| Compound | System | Method | Remark | Vertical transition level relative to the valence band maximum of GaN, q = 0 → +1 [eV] | E_relax after vertical transition (0 → +1) [eV] | 1D configuration coordinate offset ΔQ, charge states +1/0 [amu^½ Å] |
|---|---|---|---|---|---|---|
| N vacancy near the interface of Si3N4 on the polar faces of GaN | GaN(000-1)/a-Si3N4, N face, interface 2, 4.0 Å into a-Si3N4, site coordinated by 3 Si | HSE06 | one site in one model; one charge is only metastable; this method missed its lab check; includes rebonding | 1.94 | 1.75 | 6.5 |